Simulation summary

[r2SCAN+D3(BJ)] Cs2NaIrCl6 (Fm-3m), +0.8% uniaxial strain along [110]: mean atomic volume = 27 Å³ per atom
[PBEsol] In2GaAlSbAs2P (Cm): heat of formation = -0.2 eV per atom
[MS0] MgAuZn2Se4 (I-42m, tetragonal): density of electronic states g(E) within roughly 0.2 eV on either side of the Fermi level = 0.602 states/eV per atom
[HSE06] K2VMnF6 (Fm-3m, cubic): crystal density = 3.394 g/cm³, avg. NN distance r_NN = 2.253 Å, cell parameter a = 8.356 Å, mean distance d_avg of the 12 nearest atoms from the K site = 2.954 Å